Simulation summary

1. 3C-silicon carbide (#216): PET-OMAD-S (machine-learned potential) E − E(R3m) -1.25 meV atom⁻¹